Calculated properties

MnFe2Co3 (No. 123) was studied in the RPA on formation and cohesion (on r²SCAN's orbitals) (remark: from α-Mn and ferromagnetic hcp Co), where its formation energy from exact exchange plus RPA correlation (EXX+RPA) equals -0.09 eV/atom.
Within the RPA on formation and cohesion (on r²SCAN's orbitals), HfN (P63/mmc) is found to have a formation energy from exact exchange plus RPA correlation (EXX+RPA) of -1.80 eV/atom and a cohesive energy E_coh from ACFDT-RPA of 7.36 eV/atom. Measurements on HfN (Fm-3m) find a formation enthalpy of -369.3 kJ/mol (298 K). Measurements on HfN (NaCl type, Fm-3m) find a cohesive energy of 7.99 eV per atom.
Within the RPA on formation and cohesion (on r²SCAN's orbitals), antiperovskite Mg3AsN (No. 221) (remark: from grey As) is found to have a formation energy from exact exchange plus RPA correlation (EXX+RPA) of -0.90 eV/atom.
Ni6InTe2 (I4mm) was studied in the RPA on formation and cohesion (on r²SCAN's orbitals) (remark: from fcc In), where its formation energy from exact exchange plus RPA correlation (EXX+RPA) equals -0.13 eV/atom.
Within the RPA on formation and cohesion (on r²SCAN's orbitals), MgSi (No. 11) is found to have a formation energy from exact exchange plus RPA correlation (EXX+RPA) of -0.04 eV/atom and a cohesive energy E_coh from ACFDT-RPA of 2.96 eV/atom.
Ni2Ga (No. 194) was studied in the RPA on formation and cohesion (on r²SCAN's orbitals), where its formation energy from exact exchange plus RPA correlation (EXX+RPA) equals -0.32 eV/atom and its cohesive energy E_coh from ACFDT-RPA equals 4.06 eV/atom.
Within the RPA on formation and cohesion (on r²SCAN's orbitals), ZrVN (No. 129) (remark: from hcp Zr) is found to have a formation energy from exact exchange plus RPA correlation (EXX+RPA) of -1.28 eV/atom.
rutile GeO2 (P42/mnm) was studied in the RPA on formation and cohesion (on r²SCAN's orbitals), where its formation energy from exact exchange plus RPA correlation (EXX+RPA) equals -1.88 eV/atom and its cohesive energy E_coh from ACFDT-RPA equals 4.81 eV/atom. Measurements on GeO2 (P42/mnm) find a formation enthalpy of -138.6 kcal/mol (tetragonal, 298 K) and a cohesive energy of 340.9 kcal/mol (rutile).
Within the RPA on formation and cohesion (on r²SCAN's orbitals), CaCu5-type ThFe5 is found to have a formation energy from exact exchange plus RPA correlation (EXX+RPA) of -0.07 eV/atom.